Calculated properties

Within hybrid DFT (HSE06), Pb₅SSe₃Te (R3m, rhombohedral) (remark: doubtful: it includes the strain energy of another functional's geometry) is found to have a formation enthalpy of -0.56 eV per atom.

Within PET-OMAD-S (machine-learned potential), Al₂B₄N₃P₃ (C222, orthorhombic) is found to have an arithmetic mean of the Voigt and Reuss shear moduli of 119.5 GPa, a Young's modulus (Voigt–Reuss–Hill average) of 293.1 GPa, a polycrystalline Poisson's ratio ν (Hill average) of 0.226, a polycrystalline longitudinal sound velocity of 10.32 km/s, a polycrystalline transverse sound velocity of 6.138 km/s and a θD from elastic constants of 935.2 K.

Within AK13, LiRuF6 (R-3) is found to have a maximum spin magnetic moment on a single atom of 2.229 μ_B.

SnIn₂Rh₂ (P-3m1, trigonal) was studied in BLYP, where its incompressibility equals 83 GPa.